* Rh(acac)3* → Rh(CH3C(O)CHC(CH2)O)(acac)2* + H* step on rhodium (211) bearing 11.2 adsorbed B atoms per nm², 1.78 nm² cell, acac: acetylacetonate: RPBE//rev-vdW-DF2 (remark: the surface itself rearranges; the reactant is unbound in this method, so this means little) ETS − EIS, with the adsorbed reactant as initial state 0.95 eV
* reaction Ni(acac)2* → Ni(acac)* + acac* on Ni/Si-terminated NiSi(111) precovered with 2.6 N(CH3)2 per nm², 1.54 nm² cell, acac: acetylacetonate: rev-vdW-DF2 (remark: this method missed its lab check on clean surfaces' barriers; the layer rearranges into a higher form than its reference, and a lower one may exist; an adsorbed state may be short-lived; a lower path may have been missed; DFT didn't follow the whole path) ETS − EIS, with the adsorbed reactant as initial state 0.02 eV
* surface reaction Ru(CH2CHCHCH2)(CO)3_ads → Ru(CH2CHCHCH)(CO)3_ads + H_ads on single-crystal Ru(0001): RPBE//rev-vdW-DF2 (remark: a ligand is bound by another atom than usual) ETS − EIS, with the adsorbed reactant as initial state 0.33 eV
* CH3C(CH3)NCCH3* → CH3C(CH2)NCCH3* + H* on Al/Cu-terminated θ-CuAl2(101): optB88-vdW//rev-vdW-DF2 (remark: the same calculation in rev-vdW-DF2 missed its lab check) ETS − EIS, with the adsorbed reactant as initial state 0.93 eV
* the reaction cyclo[CCCHCHCH]* → CHCHCHCC* on Al-terminated Ni2Al3(10-11): rev-vdW-DF2 (remark: this method missed its lab check) ETS − EIS, with the adsorbed reactant as initial state 2.04 eV
* reaction Co(tmeda)Cl2* → Co(CH3N(CH2)CH2CH2N(CH3)CH3)Cl2* + H* on Co/Si-terminated CoSi(100) precovered with 2.6 N(CH3)2 per nm², 1.56 nm² cell, tmeda: tetramethylethylenediamine: r²SCAN+rVV10//rev-vdW-DF2 (remark: the same calculation in rev-vdW-DF2 missed its lab check on clean surfaces' barriers; the energy of spin polarization is rev-vdW-DF2's; an adsorbed state may be short-lived; the barrier may be far too high, as the path may not begin at the reactant's lowest pose; the slab's lower magnetic state isn't used) ETS − EIS, with the adsorbed reactant as initial state 1.47 eV
* Rh(CH2CHCH2)(CO)2* → Rh(CO)2* + CH2CHCH2* on the (110) face of RhAl, Al/Rh-terminated, with 4.0 C2H5 nm⁻² preadsorbed, slab area 1.01 × 10⁻¹⁴ cm² per cell: r²SCAN+rVV10//rev-vdW-DF2 (remark: the same calculation in rev-vdW-DF2 missed its lab check on clean surfaces' barriers; the layer rearranges into a higher form than its reference, and a lower one may exist; DFT didn't follow the whole path) ETS − EIS, with the adsorbed reactant as initial state 1.37 eV
* elementary step Mo(CH2CHCHCH2)(CH2CHCCH2)* → Mo(CH2CHCHCH2)* + CH2CHCCH2* on Mo(110) at an O precoverage of 8.0 nm⁻², slab area 1.12 × 10⁻¹⁴ cm² per cell: optB88-vdW//rev-vdW-DF2 (remark: the same calculation in rev-vdW-DF2 missed its lab check on clean surfaces' barriers; the layer rearranges into a higher form than its reference, and a lower one may exist; DFT didn't follow the whole path) ETS − EIS, with the adsorbed reactant as initial state 1.05 eV, reverse barrier referenced to the products adsorbed separately 1.14 eV